DFT results

Crystal & Space group & Case & Method & Remark & Result \\
\hline
ZnBa$_{2}$Sb$_{2}$ & Cmc2$_{1}$ & - & HSE06 & - & formation energy -0.99 eV per atom \\
Al$_{2}$GaTe$_{3}$ & C2/m & sheet, 1 layer & r2SCAN+rVV10 & - & ionization energy 5.19 eV \\
H4Al2Si2O9 & P1 & sheet, 1 layer & r2SCAN+D3(BJ) & - & calculated band gap 5.12 eV \\
Al$_{2}$Si$_{2}$P$_{3}$Br$_{3}$ & P31m & sheet, 2 layers & mTASK & doubtful & electron affinity 3.13 eV \\
InTlKF$_{7}$ & Amm2 & - & vdW-DF2 & - & electron effective mass 0.46 electron masses \\
hexagonal GeSb$_{4}$Te$_{7}$ & - & iridium dopant on a germanium site (Ir$_\text{Ge}$), 1 in 4 & vdW-DF & doubtful: it includes the strain energy of another functional's geometry & substitution energy 1.50 eV \\
Be6NiO8 & Fm-3m & - & GGA-PBEsol & - & volume 6.6 Å³ per atom \\
BaMg & P4/mmm & (110) surface, 12.2 Å film & HSE06 & doubtful: it includes the strain energy of another functional's geometry & surface energy 0.42 J/m² \\
Sc2Sn3Bi & I41/amd & - & r²SCAN & - & lattice constant a 4.314 Å; lattice constant c 31.79 Å \\
NiBaSi & - & (001) film, about 8 Å thick (on the ordered crystal's own axes), with Pb for the outermost Si & GGA-PBEsol & - & calculated band gap 0.00 eV \\
In$_{3}$Ga$_{2}$P$_{2}$Sb$_{3}$ & Cm & - & GGA-PBEsol & - & volume 28.4 Å³ per atom \\
Al$_{5}$PAsSb$_{3}$ & Imm2 & (0 1 0) slab, 4.2 Å film & HSE06 & - & surface energy 0.56 J/m² \\
Sn$_{3}$InPt$_{2}$Sr$_{2}$ & Cm & (0 1 0) slab, 11.1 Å film & GGA-PBEsol & - & surface energy 0.95 J/m² \\
BiSnIn$_{2}$Au & P3m1 & (11$\bar{2}$0) slab, 4.5 Å film & GGA-PBEsol & doubtful & density of states within about 0.2 eV of the Fermi level 0.437 states/eV per atom \\
ZrY$_{2}$As$_{3}$ & I4/mmm & - & r²SCAN & - & formation energy -1.63 eV per atom \\
GaPd$_{2}$Sr$_{2}$ & C2/c & (1 0 0) slab, 9.8 Å film & rMS-RPBEl & doubtful: it includes the strain energy of another functional's geometry & surface energy 0.58 J/m² \\